compound	space group	system	theory	remark	result
La5FeAg2	-	(010) film, with a thickness of about 12 Å, orientation given in the ordered crystal's own axes	PBEsol	-	electron work function 3.06 eV
Ti3Pd4	R-3	neutral Pd vacancy (14-fold site), 28-atom cell	HISS	-	N(E) within ~0.4 eV of E_F 0.531 states/eV per atom
In2Si2O7	Fd-3m	Cr substituting for Si, 1 in 8	PBEsol	-	total magnetic moment per cell 2 μ_B; maximum site-projected spin moment 1.739 μ_B
triclinic Ga6Al2P7Sb	#1	point defect Zn_Al (next to 2 P and 2 Sb), 1-in-4 replacement	BEEF-vdW	doubtful: it includes the strain energy of another functional's geometry	ΔE_sub 0.52 eV
hexagonal HfWRuC	#187	-	r2SCAN	-	N(E) within ~0.4 eV of E_F 0.498 states/eV per atom
(10-11)-oriented rhombohedral Co2AuSn4 surface	#166	film thickness 10.7 Å	r2SCAN	-	electron work function 4.46 eV
PbMn2Cl6	P-31m	(10-11) surface, 12.4 Å film	SOGGA	-	valence band maximum below the vacuum level 5.95 eV
Ag2CrGaF8	Cmmm	(010) surface, 11.4 Å film	r2SCAN+rVV10	-	EA 4.50 eV